PET-OMAD-S (machine-learned potential) predicts that a (001)-oriented HfSe2 surface (P2_1/c) (6.6 Å film) has a surface formation energy of 0.43 J m⁻². PBEsol gives In2GeSiO7 (Cm) (remark: doubtful) a reciprocal of the direction-averaged inverse hole effective mass of 2.304 m0. LDA predicts that YInSc2N4 (Pmm2) has a longitudinal wave speed cL in a polycrystal of 7.906 km s⁻¹, a polycrystalline transverse sound velocity of 4.658 km s⁻¹ and a Debye temperature from elastic wave velocities of 670.2 K. PBE+D3(BJ) gives GaAl4Sb5 (Imm2) a calculated energy band gap of 1.04 eV. In experiments on Al0.8Ga0.2Sb (alloy, F-43m), the band gap is 1.49 eV (300 K, cast ingot, p-type 8.6e17 to 2.8e18 cm-3, optical).